First-principles data

diamond (carbon), Bᵢ, ground-state configuration in each charge state by r2SCAN meta-GGA (remark: a doubtful state) -> lowest eigenvalue of the elastic dipole tensor in charge state 0 (positive for lattice expansion) 14.6 eV, median of the three elastic dipole tensor eigenvalues for the defect with charge 0 (positive when the crystal tends to expand) 20.7 eV, P_1 in the 0 charge state (elastic dipole principal values ordered P_1 ≥ P_2 ≥ P_3, positive for dilatation of the crystal) 63.1 eV
bixbyite indium(III) oxide, Cr_In, ground-state configuration in each charge state by HSE06 hybrid DFT (remark: the supercell may bias an open shell's anisotropy; not checked against measurements) -> lowest principal value of the force dipole tensor at defect charge q = +1, Fermi level at the top of the valence band (positive when it dilates the crystal) -11.3 eV, second-largest principal value of the elastic dipole tensor P_ij at q = +1 with the Fermi level at the valence band edge (positive sign for expansion) -11.2 eV, elastic dipole tensor, max. principal value (q = +1, E_F at VBM, > 0 for expansion) -10.4 eV